Calculated properties

ordered Rb0.5Na2.5As (space group Immm), under biaxial strain of +1% in the (010) plane, other dimensions fixed / HSE06 / calculated E_gap 0.36 eV
Cu3SbTe4 (space group P-43m) / SOGGA / E_f 0.02 eV per atom